DFT results

crystal; symmetry; method; result
MgPd₅Te; P4/mmm, no. 123; GGA-PBEsol; "mass density 9.79 g/cc; formation energy with respect to competing phases -35 meV/atom; total DOS at the Fermi energy 0.26 per eV per atom"
ScHf₂Sn; Cmcm, no. 63; r²SCAN; "mass density 9.93 g/cc; formation energy with respect to competing phases 136 meV/atom; E_coh 5.33 eV per atom; total DOS at the Fermi energy 0.67 per eV per atom"